DFT results

With r²SCAN, we obtain for the Bi_Nb defect (site 1 of 3) in TaNb6C7 [No. 166] (5.56% Bi substitution) a D(E) averaged from about 0.4 eV below to about 0.4 eV above EF of 0.324 states/eV per atom.
With GGA-PBEsol, we obtain for the Ni_Cr defect in TiCrN2 [No. 123] (site fraction 1/8) a D(E) averaged from about 0.4 eV below to about 0.4 eV above EF of 0.511 states/eV per atom, a spin polarisation in the vicinity of the Fermi level of 2.55 % and a maximum local spin moment of 2.325 μB.